Q: What does ωB97M-V//ωB97X-D3(BJ) give for gaseous WF4(NHtBu) (name: (tert-butylamido)tetrafluorotungsten) (remark: not checked against measurements)?
A: The adiabatic ionization energy (AIE) is 7.96 eV.

Task: estimate the r2SCAN+rVV10 result for C$_{2}$H$_{4}$ on the bare iridium (111) surface (molecularly adsorbed at 0.98 per nm²).
Answer: E$_{def}$,surf 0.15 eV, E$_{def}$(adsorbate) 1.68 eV, adsorbate-slab interaction energy, excluding deformation energies -3.28 eV, nonlocal dispersion contribution to the adsorption energy -0.31 eV, ΔE$_{ZPE}$ on adsorption 0.05 eV and highest-frequency harmonic mode of the adsorbate 3114 cm-1

Task: estimate the RPBE//rev-vdW-DF2 result for CHC on CoSi$_{2}$(110) with mixed Co/Si termination (A = 1.21 nm²) (remark: not checked against measurements; the surface itself rearranges).
Answer: average formation energy per adsorbate at a coverage of 13.2 nm⁻², relative to gas-phase CH$_{4}$ and H$_{2}$ 4.68 eV

Q: What does r²SCAN give for a C antisite on the Si site in 4H-silicon carbide (4H structure, charge state 0, at the silicon site coordinated by 4 carbon atoms at 1.88 to 1.89 Å) (remark: such values missed their lab check; the frozen core may make Si's shifts 10 to 20% too large)?
A: The Si 2p binding-energy shift from the defect-free crystal in the initial-state approximation (average of 11 atoms 3.0 Å from the defect center) is 0.01 eV and the initial-state shift in Si 2p core-electron binding energy (ΔCEBE) from its perfect-crystal value, for a single atom 5.1 Å from the defect center is -0.06 eV.

Task: estimate the r²SCAN result for a vacancy of In in bixbyite In2O3 (Ia-3) (on the In site with 6 O neighbours at a mean 2.18 Å, net spin 1 μB at charge -2 and 0 μB at charge -3, in a metastable form at charge -2) (remark: one charge is never the lowest (negative U)).
Answer: mass-weighted displacement ΔQ between charge states -2 and -3 1.17 amu^½ Å and maximum atomic displacement between charge states -2 and -3 0.06 Å

Q: What does HSE06 give for W on a lattice site in germanium (Ge) (ground-state configuration in each charge state) (remark: the spin is unsure; a charge isn't stable at this strain)?
A: The ΔE^f (q = -1, E$_{F}$ = E$_{v}$, hydrostatic, ΔV/V$_{0}$ = +1.5%) is -29 meV, the formation energy relative to the unstrained crystal at +2% biaxial strain in the (001) plane, most stable orientation, defect charge -1, Fermi energy at the valence band edge is -272 meV, the change in defect formation energy at -1% strain under uniaxial stress along [110] for charge state -1, most favorable orientation, Fermi level at the VBM is -67 meV and the change in defect formation energy at +1% strain under uniaxial stress along [110] for charge state -1, most favorable orientation, Fermi level at the VBM is -64 meV.

Q: What does harmonic transition-state theory on optB88-vdW//rev-vdW-DF2 give for the decomposition of *CCCCC to *CCCC and *C over γ-TiAl(110) with Al termination (remark: the same calculation in rev-vdW-DF2 missed its lab check on barriers; the saddle has no imaginary mode on a rigid slab)?
A: The log10(k$_{1}$/s⁻¹), forward step, T = 200 °C is -4.4, the log10(k$_{1}$/s⁻¹), forward step, T = 300 °C is -1.3, the log10(k$_{1}$/s⁻¹), forward step, T = 400 °C is 0.9 and the log10 of the reverse rate constant in s⁻¹ at 300 °C, per site at unit coverages is 1.6.

Q: What does RPBE ΔSCF on r2SCAN+rVV10 geometries give for a P atom (bonded to 3 H, and to Ti of the surface) of intact adsorbed PH3 on clean TiN(100) slab (surface coverage 0.86 nm⁻²) (remark: not checked against measurements)?
A: The XPS chemical shift of P 2p3/2 vs. P bonded to 3 H in PH$_{3}$(g) (adsorbate-free surface work function added) is -2.73 eV.

Q: What does r²SCAN give for Ru (P63/mmc) (in tension along [0001], other stresses relaxed)?
A: The volume strain ε$_{V}$ in tension at ε = 1% is 0.5 %, the volume strain ε$_{V}$ in tension at ε = 2.5% is 1.4 % and the volume strain ε$_{V}$ in tension at ε = 5% is 2.9 %.

Q: What does PBEsol give for YPd$_{2}$Ga (Pnma) (crystal structure from r²SCAN, lattice constants ordered c < b < a)?
A: The areal ballistic conductance for transport normal to the (111) plane is 0.445 ×10¹⁵ S/m².

Task: estimate the PBE0-D3(BJ)/SMD//B3LYP-D4 result for the aqueous cleavage of the Si-Si bond of SiF-Si under the dimer of a nine-atom cage cut from Si(100) and capped with H (a cluster model of silicon) by HF (with 3 extra explicit water molecules and 1 M etchant, via an associative route other than the lowest route identified) (remark: this method missed its lab check; the vibrations don't confirm a saddle).
Answer: effective activation Gibbs energy at 25 °C (maximum rise above the lowest preceding minimum, reactants included) 93.8 kJ/mol

Q: What does RPBE give for AlCl adsorbed on bare Cu(111) (coverage 1.14 per nm², intact)?
A: The shortest bond length between an Al atom of the adsorbate and an Cu atom of the surface is 2.44 Å.

Q: What does r2SCAN+rVV10 give for PCl$_{3}$(ads) on bare α-phase Al$_{2}$O$_{3}$(0001) (molecularly adsorbed at 0.73 per nm²) (remark: at best metastable, as a reacted form is lower in r2SCAN+rVV10)?
A: The shortest bond length between an P atom of the adsorbate and an Al atom of the surface is 2.50 Å and the maximum adsorption-induced P–Cl bond length change is -0.041 Å.

Task: estimate the LDA result for lanthanum-doped wurtzite Al$_{0.75}$Sc$_{0.25}$N (16.7% of cation sites) ((0001)-oriented film at -2% biaxial strain, single Al$_{28}$Sc$_{12}$La$_{8}$N$_{48}$ special quasirandom structure) (remark: not checked against measurements).
Answer: lattice constant a 3.273 Å and unit-cell edge c 5.251 Å

Q: What does B2GP-PLYP-D3(BJ)//ωB97X-D3(BJ) give for the reaction NiHBr(g) → NiH(g) + Br(g) (remark: not checked against measurements; spin-contaminated)?
A: The bond dissociation energy D_0 is 3.22 eV.

Q: What does LDA on r2SCAN+rVV10 geometries give for a substrate-free HfO$_{2}$ film with a thickness of 6 cation layers, cut parallel to the (001) plane of the polar Pca21 crystal (polar axis: c, substitution: O → 2 F, substitutions per face per cell: 1, cell area: 26 Å², face labels: by as-cut polarization) (remark: not checked against measurements; the film left that phase as it relaxed, and what it became depends on the search)?
A: The excess energy normalised to surface area, averaged over both sides, taking the crystal and free HF and H$_{2}$O at 0 K as zero is 0.127 J/m2, the E$_{form}$ referenced to monoclinic P21/c bulk and free molecular HF and H$_{2}$O at 0 K is 83.1 meV per cation and the vacuum-level shift on going from the negatively to the positively polarised face is -0.14 eV.